Calculated properties

compound & symmetry & case & functional & frequency of the lowest Γ-point optical mode (negative values denote imaginary frequencies) [1/cm] \\
\hline
Ti$_{4}$CaSrSn$_{2}$O$_{12}$ & I4/mmm, No. 139 & - & SevenNet-0 (machine-learned potential) & -165.7 \\
TiO$_{2}$ & P4$_{2}$/nmc, No. 137 & on the lattice of ZrO2 & rigid-ion Morse (force field) & 150.0 \\